Q: What does r2SCAN+U give for monoclinic BaNi3FeO8 in C2/m?
A: The elastic constant C44 is 16.0 GPa, the elastic constant C55 is 20.5 GPa, the elastic constant C66 is 77.1 GPa, the elastic constant C15 is 8.2 GPa, the elastic constant C25 is -8.7 GPa and the elastic constant C35 is 1.3 GPa.

Q: What does r2SCAN+rVV10 give for monoclinic La2SnI8 in C2/m?
A: The mean atomic volume is 40.8 Å3/atom.

Q: What does DFT-r2SCAN give for orthorhombic Sc6Pd5Al in Cmmm?
A: The ⟨q_Bader⟩(Sc) is 1.56 e, the ⟨q_Bader⟩(Pd) is -1.72 e and the ⟨q_Bader⟩(Al) is -0.75 e.

Task: estimate the DFT-r2SCAN result for hexagonal ordered Mn2Ga0.5Al0.5C in P-6m2.
Answer: CIELAB lightness L* 79, CIELAB a* -4, yellowness (b*) 8 and chroma in the CIE L*a*b* colour space 8

Q: What does DFT-r2SCAN give for orthorhombic MoRh2Zn2 in Cmmm?
A: The real part of the dielectric function at 633 nm is -1.2 and the ε_2 at 633 nm is 39.

Q: What does DFT-r2SCAN give for Y2CoGaC in P4/mmm?
A: The ⟨q_Bader⟩(Y) is 1.66 e, the ⟨q_Bader⟩(Co) is -0.11 e, the ⟨q_Bader⟩(Ga) is -1.49 e and the ⟨q_Bader⟩(C) is -1.71 e.

Q: What does DFT-r2SCAN give for cubic EuNiH3 in Pm-3m?
A: The ε_2^inter(0.5 eV) is 43, the ε_2^inter(0.75 eV) is 15, the ε_2^inter(1 eV) is 1.5, the ε_2^inter(1.25 eV) is 1.0, the ε_2^inter(1.5 eV) is 2.3 and the ε_2^inter(2 eV) is 5.0.

Task: estimate the r2SCAN+U result for rhombohedral AgNi2O4 in R-3m.
Answer: Ni–O nearest-neighbor distance 1.89 Å and Ag–O nearest-neighbor distance 2.12 Å